| crystal | case | functional | remark | E$_{a}$ from the adsorbed reactant [eV] |
|---|---|---|---|---|
| the reaction tmm* → CH2C(CH)CH2* + H* on Ru(10-11) | tmm: trimethylenemethane | r²SCAN+rVV10//rev-vdW-DF2 | the same calculation in rev-vdW-DF2 missed its lab check | 0.49 |